Formula  Space group  Theory  Result
ZrAl3-type Pd3In  I4/mmm  r²SCAN  average atomic basin volume of palladium from Bader analysis 16.4 Å3; average atomic basin volume of indium from Bader analysis 14.6 Å3
MnPd8Te2  C2/m  r²SCAN  average atomic basin volume of manganese from Bader analysis 11.3 Å3; average atomic basin volume of palladium from Bader analysis 16.6 Å3; average atomic basin volume of tellurium from Bader analysis 20.4 Å3
Na3Y2PaSe6  C2/m  r2SCAN+rVV10  average atomic basin volume of sodium from Bader analysis 9.4 Å3; average atomic basin volume of yttrium from Bader analysis 15.5 Å3; average atomic basin volume of protactinium from Bader analysis 22.0 Å3; average atomic basin volume of selenium from Bader analysis 37.2 Å3
CoSi64  R-3m  r²SCAN  average atomic basin volume of cobalt from Bader analysis 13.7 Å3; average atomic basin volume of silicon from Bader analysis 20.0 Å3
CsRbHgF6  P3m1  r²SCAN  average atomic basin volume of cesium from Bader analysis 31.6 Å3; average atomic basin volume of rubidium from Bader analysis 25.8 Å3; average atomic basin volume of mercury from Bader analysis 14.1 Å3; average atomic basin volume of fluorine from Bader analysis 15.7 Å3
SrPd4Ge  C2/m  r²SCAN  average atomic basin volume of strontium from Bader analysis 18.3 Å3; average atomic basin volume of palladium from Bader analysis 20.0 Å3; average atomic basin volume of germanium from Bader analysis 15.9 Å3
VPO4  Pnma  r2SCAN+U  average atomic basin volume of vanadium from Bader analysis 8.3 Å3; average atomic basin volume of phosphorus from Bader analysis 2.7 Å3; average atomic basin volume of oxygen from Bader analysis 14.7 Å3
La2MnScSe6  P2_1/c  r2SCAN+rVV10  average atomic basin volume of lanthanum from Bader analysis 21.3 Å3; average atomic basin volume of manganese from Bader analysis 11.3 Å3; average atomic basin volume of scandium from Bader analysis 10.6 Å3; average atomic basin volume of selenium from Bader analysis 30.4 Å3
Na2LiScF6  P2_1/c  r²SCAN  average atomic basin volume of sodium from Bader analysis 8.1 Å3; average atomic basin volume of lithium from Bader analysis 3.0 Å3; average atomic basin volume of scandium from Bader analysis 8.0 Å3; average atomic basin volume of fluorine from Bader analysis 14.9 Å3
PuGe2  I4_1/amd  r²SCAN  average atomic basin volume of plutonium from Bader analysis 22.3 Å3; average atomic basin volume of germanium from Bader analysis 21.6 Å3
Zr3PdSb7  Pnma  r²SCAN  average atomic basin volume of zirconium from Bader analysis 15.6 Å3; average atomic basin volume of palladium from Bader analysis 19.6 Å3; average atomic basin volume of antimony from Bader analysis 27.4 Å3
Ca3RhZn2  Pnma  r²SCAN  average atomic basin volume of calcium from Bader analysis 16.7 Å3; average atomic basin volume of rhodium from Bader analysis 32.0 Å3; average atomic basin volume of zinc from Bader analysis 35.4 Å3
MgBe2Se3  Cc  r²SCAN  average atomic basin volume of magnesium from Bader analysis 6.6 Å3; average atomic basin volume of beryllium from Bader analysis 2.4 Å3; average atomic basin volume of selenium from Bader analysis 36.0 Å3
Ba2CaAg2  P4/mbm  r²SCAN  average atomic basin volume of barium from Bader analysis 33.6 Å3; average atomic basin volume of calcium from Bader analysis 31.6 Å3; average atomic basin volume of silver from Bader analysis 42.5 Å3
TlMnVBr6  C2  r2SCAN+U+rVV10  average atomic basin volume of thallium from Bader analysis 32.4 Å3; average atomic basin volume of manganese from Bader analysis 12.2 Å3; average atomic basin volume of vanadium from Bader analysis 10.4 Å3; average atomic basin volume of bromine from Bader analysis 36.7 Å3
Ti3MoIr2  Cmmm  r²SCAN  average atomic basin volume of titanium from Bader analysis 9.2 Å3; average atomic basin volume of molybdenum from Bader analysis 18.4 Å3; average atomic basin volume of iridium from Bader analysis 21.9 Å3
Ti4CoC2  Cmcm  r²SCAN  average atomic basin volume of titanium from Bader analysis 9.8 Å3; average atomic basin volume of cobalt from Bader analysis 20.2 Å3; average atomic basin volume of carbon from Bader analysis 13.3 Å3
HfNbSnB  P-3m1  r²SCAN  average atomic basin volume of hafnium from Bader analysis 14.2 Å3; average atomic basin volume of niobium from Bader analysis 14.8 Å3; average atomic basin volume of tin from Bader analysis 26.6 Å3; average atomic basin volume of boron from Bader analysis 14.2 Å3
MnRh2Pt  I-4m2  r²SCAN  average atomic basin volume of manganese from Bader analysis 9.8 Å3; average atomic basin volume of rhodium from Bader analysis 14.8 Å3; average atomic basin volume of platinum from Bader analysis 17.3 Å3
LaScTe3  Pnma  r2SCAN+rVV10  average atomic basin volume of lanthanum from Bader analysis 23.5 Å3; average atomic basin volume of scandium from Bader analysis 11.6 Å3; average atomic basin volume of tellurium from Bader analysis 38.6 Å3
Sr2RhSi3  Fmmm  r²SCAN  average atomic basin volume of strontium from Bader analysis 19.2 Å3; average atomic basin volume of rhodium from Bader analysis 27.6 Å3; average atomic basin volume of silicon from Bader analysis 24.1 Å3
Ti2Ni9Ir  C2/m  r²SCAN  average atomic basin volume of titanium from Bader analysis 8.7 Å3; average atomic basin volume of nickel from Bader analysis 11.5 Å3; average atomic basin volume of iridium from Bader analysis 16.8 Å3
CsTlNiI4  P2_1/m  r2SCAN+U+rVV10  average atomic basin volume of cesium from Bader analysis 40.6 Å3; average atomic basin volume of thallium from Bader analysis 32.4 Å3; average atomic basin volume of nickel from Bader analysis 14.8 Å3; average atomic basin volume of iodine from Bader analysis 48.7 Å3
Ce3PuO8  R-3m  r2SCAN+U  average atomic basin volume of cerium from Bader analysis 14.9 Å3; average atomic basin volume of plutonium from Bader analysis 15.3 Å3; average atomic basin volume of oxygen from Bader analysis 12.5 Å3
Au8InSb4  P-1  r²SCAN  average atomic basin volume of gold from Bader analysis 22.1 Å3; average atomic basin volume of indium from Bader analysis 19.0 Å3; average atomic basin volume of antimony from Bader analysis 23.8 Å3
AgCuHgGeS4  I-4  r²SCAN  average atomic basin volume of silver from Bader analysis 21.4 Å3; average atomic basin volume of copper from Bader analysis 13.8 Å3; average atomic basin volume of mercury from Bader analysis 24.4 Å3; average atomic basin volume of germanium from Bader analysis 13.5 Å3; average atomic basin volume of sulfur from Bader analysis 24.5 Å3
ScRh2Si  Cmcm  r²SCAN  average atomic basin volume of scandium from Bader analysis 9.9 Å3; average atomic basin volume of rhodium from Bader analysis 18.9 Å3; average atomic basin volume of silicon from Bader analysis 11.8 Å3
C10H11NO2  P2_1  r2SCAN+rVV10  average atomic basin volume of carbon from Bader analysis 8.4 Å3; average atomic basin volume of hydrogen from Bader analysis 6.2 Å3; average atomic basin volume of oxygen from Bader analysis 15.5 Å3; average atomic basin volume of nitrogen from Bader analysis 22.8 Å3
NaTlGeCl4  P2_1/m  r2SCAN+rVV10  average atomic basin volume of sodium from Bader analysis 10.2 Å3; average atomic basin volume of thallium from Bader analysis 34.4 Å3; average atomic basin volume of germanium from Bader analysis 20.1 Å3; average atomic basin volume of chlorine from Bader analysis 32.7 Å3
HgCd3Br8  R-3m  r2SCAN+rVV10  average atomic basin volume of mercury from Bader analysis 20.7 Å3; average atomic basin volume of cadmium from Bader analysis 16.9 Å3; average atomic basin volume of bromine from Bader analysis 34.4 Å3
Y3Pd5  P-62m  r²SCAN  average atomic basin volume of yttrium from Bader analysis 14.9 Å3; average atomic basin volume of palladium from Bader analysis 23.3 Å3
Sc4NiPd3  P4/mmm  r²SCAN  average atomic basin volume of scandium from Bader analysis 10.9 Å3; average atomic basin volume of nickel from Bader analysis 21.4 Å3; average atomic basin volume of palladium from Bader analysis 24.5 Å3